Within DFT-LDA, a free-standing 2D crystal of CoCl2 (remark: without LO-TO splitting) is found to have a maximum zone-center phonon frequency (no LO-TO splitting) of 279 cm^-1.
Bi2Te3 [R-3m] was studied in GFN1-xTB (tight binding) (remark: without LO-TO splitting), where its maximum zone-center phonon frequency (no LO-TO splitting) equals 176 cm^-1. Experimentally, Bi2Te3 (R-3m) has a highest zone-centre phonon of 134 cm⁻¹ (single crystal, 298 K, A1g Raman mode, bulk, Raman spectroscopy).
Within DFT-LDA, a free-standing 2D crystal of TlBr (+1.6% in-plane biaxial strain) (remark: without LO-TO splitting) is found to have a maximum zone-center phonon frequency (no LO-TO splitting) of 122 cm^-1.
Within MACE-MPA-0 (machine-learned potential), Sr2PbSnO6 [P4/mmm] (remark: without LO-TO splitting) is found to have a maximum zone-center phonon frequency (no LO-TO splitting) of 678 cm^-1.
Within DFT-LDA, B2 NbRu (remark: without LO-TO splitting) is found to have a maximum zone-center phonon frequency (no LO-TO splitting) of 133 cm^-1.
fcc LaH3 (+1% strain applied along the [110] axis) was studied in GGA-PBEsol (remark: without LO-TO splitting), where its maximum zone-center phonon frequency (no LO-TO splitting) equals 966 cm^-1.
PbTi2SnO6 [P4/mmm] was studied in MACE-MPA-0 (machine-learned potential) (remark: without LO-TO splitting), where its maximum zone-center phonon frequency (no LO-TO splitting) equals 645 cm^-1.
Within MACE-MPA-0 (machine-learned potential), LaFeSi [P4/nmm] (+1% strain applied along the [110] axis) (remark: without LO-TO splitting) is found to have a maximum zone-center phonon frequency (no LO-TO splitting) of 336 cm^-1.